DFT results

crystal & system & method & remark & result \\
\hline
the reaction SiH4* + F* → SiH3* + HF* on Rh(111) precovered with 11.9 F per nm² & 1.01 nm² cell & rev-vdW-DF2 & this method missed its lab check on clean surfaces' barriers; an adsorbed state may be short-lived; a lower path, on which other bonds change too, may exist & reverse barrier height, Eb,rev, from products at infinite separation on the surface 2.63 eV \\
the reaction NiCl2* → NiCl* + Cl* on Ni/Si-terminated NiSi(111) precovered with 3.5 N(CH3)2 per nm² & 1.16 nm² cell & rev-vdW-DF2 & this method missed its lab check on clean surfaces' barriers; the layer rearranges into a higher form than its reference, and a lower one may exist & reverse barrier height, Eb,rev, from products at infinite separation on the surface 1.27 eV; transition-state energy relative to the gas-phase reactant -2.90 eV; change in transition-state energy from the clean surface, with both energies relative to the gas 1.04 eV \\
decomposition of WOF4* to WOF3* + F* over silicon-terminated tetragonal WSi2(112) with preadsorbed oxygen (12.1 atoms/nm²) & 1.24 nm² cell & r2SCAN+rVV10//rev-vdW-DF2 & the same calculation in rev-vdW-DF2 missed its lab check on clean surfaces' barriers; the surface itself rearranges; the layer rearranges into a higher form than its reference, and a lower one may exist; the barrier may be too high, as the path starts above the reactants' lowest state; may include a further rebuilding of the surface; DFT didn't follow the whole path; an earlier saddle may be higher & reverse barrier height, Eb,rev, from products at infinite separation on the surface 1.55 eV \\
NiCl2* → NiCl* + Cl* on the Ni-terminated (100) surface of δ-Ni2Si (b < a < c setting) with 7.6 CH3/nm² preadsorbed & 1.05 nm² cell & r2SCAN+rVV10//rev-vdW-DF2 & the same calculation in rev-vdW-DF2 missed its lab check on clean surfaces' barriers; the surface itself rearranges; the layer rearranges into a higher form than its reference, and a lower one may exist; the saddle has no imaginary mode on a rigid slab; the search may have missed a lower arrangement of the layer & reverse barrier height, Eb,rev, from products at infinite separation on the surface 0.63 eV \\
the reaction BH3* → BH2* + H* on Mo(321) precovered with 3.6 N(CH3)2 per nm² & 1.11 nm² cell & RPBE//rev-vdW-DF2 & the layer rearranges into a higher form than its reference, and a lower one may exist & reverse barrier height, Eb,rev, from products at infinite separation on the surface 0.55 eV \\